Calculated properties

Calculations on holes in monoclinic NiP2Se6 (space group C2) with r2SCAN + spin-orbit coupling (remark: The undoped crystal's own electrons and holes change the coefficient by 10 μV/K or more up to 10¹⁸ per cm³ at 300 K, up to 10²⁰ at 600 K and up to 10²¹ at 900 K, and the second set's often at heavier doping and lower temperature too. Those values, of which some even have their sign reversed, hang on the gap, and on giving electrons and holes the same relaxation time. r2SCAN usually makes a gap too narrow. HSE06 gives these bands a gap of 0.56 eV) yield an absolute Seebeck coefficient S(T = 900 K) at doping level N = 1e+18 cm⁻³ of -30 μV K⁻¹, an absolute Seebeck coefficient S(T = 900 K) at doping level N = 1e+19 cm⁻³ of -22 μV K⁻¹, an absolute Seebeck coefficient S(T = 900 K) at doping level N = 1e+20 cm⁻³ of 51 μV K⁻¹ and an absolute Seebeck coefficient S(T = 900 K) at doping level N = 1e+21 cm⁻³ of 154 μV K⁻¹. Experimentally, Ti2Gd2O7 (Fd-3m) has a refractive index of 2.34 (film, approximate). Calculations on monoclinic Ti2Gd2O7 (space group C2/m) with r2SCAN and HSE06 yield an ion-clamped dielectric constant of 3.67, a lattice contribution to the permittivity ε_latt of 10.2, a refractive index n of 1.92, a Δn of 0.049, a sub-gap reflectivity R of 0.099 and an electronic polarisability of 18.8 Å³ per formula unit. With r2SCAN + spin-orbit coupling, we obtain for holes in rhombohedral ordered Mg0.2Cd0.8S (space group R3m) a max. power factor/τ (T = 300 K) of 6.4 ×10¹⁰ W/(m K² s), a max. power factor/τ (T = 600 K) of 21 ×10¹⁰ W/(m K² s) and a max. power factor/τ (T = 900 K) of 40 ×10¹⁰ W/(m K² s). Calculations on tetragonal Ba2SeS (space group I4_1/amd) with r2SCAN and r2SCAN+rVV10 yield an ion-clamped dielectric constant of 4.61, a lattice contribution to the permittivity ε_latt of 7.98, a refractive index n of 2.15, a Δn of 0.000, a sub-gap reflectivity R of 0.133 and an electronic polarisability of 17.9 Å³ per formula unit.